Computed values

Within DFT-r2SCAN, a random alloy of Mn0.5Ga0.5Ni (space group Pm-3m) (remark: The cell didn't keep the structure that is given, since it was strained by 7%, so its values are those of a distorted form) is found to have a mean absolute spin magnetic moment within Mn atomic spheres of 3.71 μB and a mean absolute spin magnetic moment within Ni atomic spheres of 0.59 μB. Within r2SCAN+rVV10, a chemically disordered alloy of HfxCr1−xSe2 (x = 0.762) (space group P-3m1) is found to have a mean absolute spin magnetic moment within Cr atomic spheres of 2.82 μB. Within DFT-r2SCAN, a chemically disordered alloy of ScxHf1−xCoGe (x = 0.75) (space group Pnma) is found to have a mean absolute spin magnetic moment within Hf atomic spheres of 0.06 μB, a mean absolute spin magnetic moment within Sc atomic spheres of 0.05 μB and a mean absolute spin magnetic moment within Co atomic spheres of 0.94 μB. Within DFT-r2SCAN, a chemically disordered alloy of ZrxNb1−xO2 (x = 0.875) (space group P2_1/c) is found to have a mean absolute spin magnetic moment within Nb atomic spheres of 0.41 μB. A random alloy of BaMo0.75Sn0.25O3 (space group P4/mmm) was studied in r2SCAN+U, where its mean absolute spin magnetic moment within Mo atomic spheres equals 1.06 μB. Within r2SCAN+U, a random alloy of Sr2V0.875Sn0.125O4 (space group I4/mmm) is found to have a mean absolute spin magnetic moment within V atomic spheres of 0.77 μB. Within r2SCAN+U, a chemically disordered alloy of NixMg1−xTa2O6 (x = 0.917) (space group P4_2/mnm) is found to have a mean absolute spin magnetic moment within Ni atomic spheres of 1.71 μB. Within r2SCAN+rVV10, a random alloy of Ta0.75W0.25Se2 (space group P63/mmc) is found to have a mean absolute spin magnetic moment within Ta atomic spheres of 0.15 μB and a mean absolute spin magnetic moment within W atomic spheres of 0.08 μB. A chemically disordered alloy of GdVxGa1−xO3 (x = 0.25) (space group Pnma) was studied in r2SCAN+U, where its mean absolute spin magnetic moment within Gd atomic spheres equals 6.86 μB and its mean absolute spin magnetic moment within V atomic spheres equals 1.50 μB. A chemically disordered alloy of (VxGa1−x)2O3 (x = 0.25) (space group R-3c) was studied in r2SCAN+U, where its mean absolute spin magnetic moment within V atomic spheres equals 1.51 μB. A random alloy of Bi1.25Cr0.75Te3 (space group R-3m) was studied in r2SCAN+rVV10, where its mean absolute spin magnetic moment within Cr atomic spheres equals 3.28 μB and its mean absolute spin magnetic moment within Te atomic spheres equals 0.10 μB. A chemically disordered alloy of MnCoSi1−xGex (x = 0.25) (space group Pnma) was studied in DFT-r2SCAN, where its mean absolute spin magnetic moment within Mn atomic spheres equals 3.41 μB, its mean absolute spin magnetic moment within Co atomic spheres equals 0.82 μB, its mean absolute spin magnetic moment within Si atomic spheres equals 0.10 μB and its mean absolute spin magnetic moment within Ge atomic spheres equals 0.09 μB.